Calculated properties

r2SCAN gives V_C near the SiO2/4H-SiC(11-20) interface (6.9 Å into the 4H-SiC from interface 1, at a site bonded to 4 Si, Fermi level at the VBM of 4H-SiC, against graphite) (remark: one site in one model; not checked against measurements) a ΔEf, charge state +2 of 2.34 eV, a ΔEf, charge state +1 of 3.48 eV, a ΔEf, charge state 0 of 4.82 eV, a ΔEf, charge state -1 of 7.16 eV and a ΔEf, charge state -2 of 9.49 eV. RPBE//r2SCAN+rVV10 gives the reaction O-H* + Mn(EtCp)2 → O-Mn(EtCp)* + EtCpH (first ligand exchange) on hydroxylated monoclinic HfO2(-111), with 2.3 terminal OH and 2.3 bridging OH per nm² (1.31 nm² cell) (remark: not checked against measurements; a bond of the adsorbed molecule has already changed; the gas's spin state is unsure) a ΔE_ads before reaction (negative if bound) of 0.89 eV. RPBE//r2SCAN+rVV10 gives the etch step (*N)2(*NH)Si(NH2) + HF(g) + NH3(g) → (*N)(*NH)SiF(NH2) + *NH + NH3(g) (HF breaking the Si-N back bond (to *N), with NH3 as the proton's relay) on amorphous Si3N4 with 4.3 NH2 and 4.3 NH per nm² (at the Si that starts bonded to N at 1.71, N at 1.71, N at 1.81 and N at 1.85 Å, whose 1.81 Å bond breaks, 1.16 nm² cell) (remark: not checked against measurements; its edge-sharing tetrahedra may be unusually reactive; one patch of a glass that a learned potential made; one site of one small amorphous model; the surface is metastable, as it has a lower form) an E(separated products) − E(separated reactants) of 0.71 eV and a reaction energy from separated reactants to adsorbed products of 0.54 eV. rev-vdW-DF2//r2SCAN+rVV10 predicts that the reaction Y* + 3 F* + 3 SiI4(g) → Y vacancy + YI3(g) + 3 SiFI3(g) at a top Y atom (originally bonded to 3 O and 3 F) on fluorinated (111) facet of bixbyite Y2O3 carrying 3.1 F per square nanometre (1.94 nm² slab cell) (remark: r2SCAN+rVV10 missed its lab check on which materials etch) has a net reaction energy per atom removed of 6.90 eV. DD-r2SCAN + one-dimensional multiphonon theory with HSE06 coupling gives N on O's site in rhombohedral LaAlO3 (R-3c) (net spin 1 μB at charge 0 and 0 μB at charge -1) (remark: from an extrapolated curve; other routes probably dominate; such values missed their lab check badly, and real capture can be far faster) a direct non-radiative multiphonon capture cross-section for holes at room temperature, defect initially in charge state -1 of 2.1e-20 cm². RPBE predicts that Sn6 cluster adsorbed on clean ZrN(100) (lowest total energy among the structures sampled, no cluster-surface reaction) (remark: the same calculation in r2SCAN+rVV10 missed its lab check; the program warned about an electronic state; the flat form isn't level) has an energy to remove one atom from the cluster as an isolated adatom of -0.29 eV. LAK ΔSCF on r2SCAN geometries gives an O atom (of a hydroxyl; neighbours Ga at 1.94 Å (which has 4 O), In at 2.13 Å (6 O); H at 0.984 Å; 0.98 Å from the defect) at interstitial H (charge -1; as a hydroxyl; nearest metals Ga at 2.5 Å, In at 2.6 Å, Ga at 2.8 Å, In at 2.9 Å and Ga at 2.9 Å) in amorphous In-Ga oxide (In:Ga = 1:2) (remark: a learned potential made the glass; metals trap two of the electrons, and in HSE06 such forms are almost never as stable as charge +1; includes a lasting rearrangement of the glass; without the cell's charged background, about 0.2 eV higher per unit of positive charge) a XPS chemical shift ΔEb of the O 1s level relative to its mean in the defect-free film of 0.59 eV. r2SCAN+rVV10//rev-vdW-DF2 gives the reaction Ni(dmap)2* → Ni(CH3N(CH3)CH2C(CH3)O)(dmap)* + H* on Al/Ni-terminated NiAl(110) precovered with 21.9 Ni per nm² (1.64 nm² cell, dmap: 1-dimethylamino-2-propoxide) (remark: the same calculation in rev-vdW-DF2 missed its lab check on clean surfaces' barriers; may include the slab's own magnetism) an activation energy (Ea) relative to the adsorbed reactant state of 1.05 eV and a TS energy vs. gas-phase reactant of -2.60 eV.